{"formula": "Sc₃RbK₂Te₆", "sg": "Cm", "xc": "PET-OMat-S (machine-learned potential)", "B_0 [GPa]": 29}
{"formula": "H₆S₂IBr", "sg": "R3m", "xc": "PET-OMAD-S+D3(BJ) (machine-learned potential)", "B_0 [GPa]": 17}
{"formula": "CaNaP", "sg": "P6̄2m", "xc": "PET-OMAD-S (machine-learned potential)", "B_0 [GPa]": 43}
{"formula": "copper selenophosphate", "sg": "I4̄2m", "xc": "SevenNet-0 (machine-learned potential)", "B_0 [GPa]": 63}
{"formula": "AuCu₄Sc", "sg": "F4̄3m", "xc": "hybrid DFT (HSE06)", "B_0 [GPa]": 125}
{"formula": "InSb3Se3Te3", "sg": "Pm", "xc": "rVV10", "B_0 [GPa]": 35}
{"formula": "Zn₆Se₅S", "sg": "P31m", "xc": "PET-MAD-S 1.6 (machine-learned potential)", "B_0 [GPa]": 63}
{"formula": "Ga₂In₂P₃Sb", "sg": "Amm2", "xc": "PET-MAD-S 1.6 (machine-learned potential)", "B_0 [GPa]": 62}
{"formula": "BeBaSbH", "sg": "P3m1", "xc": "PET-OMAD-S (machine-learned potential)", "B_0 [GPa]": 47}
{"formula": "HgRb₂GeSe₄", "sg": "I4̄2m", "xc": "DFT (PBEsol)", "B_0 [GPa]": 22}
{"formula": "Cd₂Co₃B₂", "sg": "Cmmm", "xc": "DFT (PBEsol)", "B_0 [GPa]": 159}
{"formula": "ordered Mg₀.₅Zn₀.₅Se", "sg": "I4̄2d", "xc": "PET-OMAD-S (machine-learned potential)", "B_0 [GPa]": 53}
{"formula": "ordered HfSi₀.₅Ge₀.₅", "sg": "Pmn2₁", "xc": "PET-MAD-S 1.6 (machine-learned potential)", "B_0 [GPa]": 136}
{"formula": "In₂Al₄P₅Bi", "sg": "P3m1", "xc": "PET-OMAD-S (machine-learned potential)", "B_0 [GPa]": 68}
{"formula": "AlCaPO", "sg": "P6₃mc", "xc": "PET-MAD-S 1.6+D3(BJ) (machine-learned potential)", "B_0 [GPa]": 85}
{"formula": "WTiCN", "sg": "Amm2", "xc": "DFT (PBEsol)", "B_0 [GPa]": 322}